Calculated properties

| formula | case | functional | remark | molecular E_ads, negative for exothermic adsorption [eV] |
|---|---|---|---|---|
| amorphous SiO2 with 4.1 OH per nm² | MoO2Cl2 adsorbed on a full inhibitor layer of 1,3-diisopropylimidazol-2-ylidene (bound by IiPr + H* → C9H17N2*; 0.7 per nm²), 1.45 nm² cell | ωB97M-V//r2SCAN+rVV10 | not checked against measurements; one patch of a glass that a learned potential made; the slab has a lower form | -1.73 |
| clean W(110) surface | HfCl4 adsorbed on a full inhibitor layer of pentanenitrile (bound by BuCN → C5H8N* + ½ H2; 2.7 per nm²), less one molecule per cell,, 1.48 nm² cell | r2SCAN+rVV10 | not checked against measurements | -2.48 |
| clean (100) surface of TiN | tetrakis(dimethylamido)zirconium adsorbed, 1.16 nm² cell | rev-vdW-DF2//r2SCAN+rVV10 | not checked against measurements | -2.66 |
| clean Ru(0001) surface | HfCl4 adsorbed on a full inhibitor layer of isopropanol (bound by iPrOH → C3H7O* + ½ H2; 3.8 per nm²), less one molecule per cell,, 1.57 nm² cell | optB88-vdW//r2SCAN+rVV10 | not checked against measurements; the inhibitors move aside, over an unknown barrier | -3.01 |
| a-Ta₂O₅ slab with 4.7 surface OH per nm² | bis(ethylcyclopentadienyl)ruthenium adsorbed on a full inhibitor layer of butanethiol (bound by BuSH + OH* → C4H9S* + H2O; 3.1 per nm²), less one molecule per cell,, 1.27 nm² cell | rev-vdW-DF2//r2SCAN+rVV10 | not checked against measurements; one patch of a glass that a learned potential made; the slab has a lower form | -1.25 |
| hydroxylated monoclinic ZrO2(-111), with 4.5 bridging OH per nm² | (cyclopentadienyl)trimethoxohafnium adsorbed, 1.33 nm² cell | r2SCAN+rVV10 | not checked against measurements; includes a rearrangement of the surface | -3.55 |
| clean Cu(111) surface | chlorotrimethylsilane adsorbed, 0.88 nm² cell | RPBE//r2SCAN+rVV10 | not checked against measurements | 0.39 |
| Cu₂O(100) model of the Cu native oxide, with 5.6 bridging OH sites per nm² | bis(ethylcyclopentadienyl)ruthenium adsorbed on a full inhibitor layer of ethanol (bound by EtOH + OH* → C2H5O* + H2O; 5.6 per nm²), less one molecule per cell,, 1.43 nm² cell | HSE06-D3(BJ)//r2SCAN+rVV10 | not checked against measurements | -0.78 |
| Co(0001) at full monolayer H* coverage on fcc sites | aniline adsorbed, 0.84 nm² cell | rev-vdW-DF2//r2SCAN+rVV10 | not checked against measurements | -0.63 |
| amorphous Al2O3 with 7.2 OH per nm² | Mo(CO)6 adsorbed on a full inhibitor layer of butanoic acid (bound by nPrCOOH + OH* → C4H7O2* + H2O; 4.5 per nm²), less one molecule per cell,, 1.11 nm² cell | ωB97M-V//r2SCAN+rVV10 | not checked against measurements; one patch of a glass that a learned potential made; the reference layer relaxed to a lower form; the slab has a lower form | -0.98 |
| a-Si₃N₄ with 4.3 NH₂/nm² and 4.3 NH/nm² | bis(2,4-dimethylpentadienyl)ruthenium adsorbed on a full inhibitor layer of acetic acid (bound by AcOH + NH2* → C2H3O2* + NH3; 4.3 per nm²), 1.16 nm² cell | HSE06-D3(BJ)//r2SCAN+rVV10 | not checked against measurements; one patch of a glass that a learned potential made; the slab has a lower form | -0.77 |
| a-HfO₂ slab with 6.7 surface OH per nm² | (cyclopentadienyl)tris(dimethylamido)hafnium adsorbed on a full inhibitor layer of butanoic acid (bound by nPrCOOH + OH* → C4H7O2* + H2O; 5.0 per nm²), less one molecule per cell,, 1.19 nm² cell | optB88-vdW//r2SCAN+rVV10 | not checked against measurements; one patch of a glass that a learned potential made | -1.26 |
| amorphous TiO2 with 4.1 OH per nm² | tetrakis(dimethylamido)titanium adsorbed on a full inhibitor layer of butanethiol (bound by BuSH + OH* → C4H9S* + H2O; 2.7 per nm²), 1.46 nm² cell | r2SCAN+rVV10 | not checked against measurements; one patch of a glass that a learned potential made | -1.58 |
| bare Pt(111) | butanethiol adsorbed, 1.07 nm² cell | rev-vdW-DF2//r2SCAN+rVV10 | this method missed its lab check on desorption; its electronic state is in doubt | -1.67 |
| clean Mo(110) surface | MoCl5 adsorbed on a full inhibitor layer of benzotriazole (bound by benzotriazole → C6H5N3*; 2.0 per nm²), 1.54 nm² cell | rev-vdW-DF2//r2SCAN+rVV10 | not checked against measurements; the inhibitors move aside, over an unknown barrier | -3.14 |
| native oxide of Co metal (wurtzite CoO(0001) model, 5.7 bridging OH groups per nm²) | tetrakis(dimethylamido)hafnium adsorbed on a full inhibitor layer of acetylacetone (enol) (bound by Hacac + OH* → C5H7O2* + H2O; 2.8 per nm²), 1.40 nm² cell | r2SCAN+rVV10 | not checked against measurements | -0.76 |
| germanium (100) surface, 2×1 dimer reconstruction, with one hydrogen atom on each dimer atom | SiH4 adsorbed, 1.28 nm² cell | optB88-vdW//r2SCAN+rVV10 | not checked against measurements | -0.26 |
| bare TiSi₂ (C54) (001) | tetrakis(dimethylamido)hafnium adsorbed on a full inhibitor layer of butylphosphonic acid (bound by BuPO3H2 → PC4H10O3* + H*; 3.8 per nm²), less one molecule per cell,, 1.57 nm² cell | rev-vdW-DF2//r2SCAN+rVV10 | not checked against measurements; the slab has a lower form | -0.82 |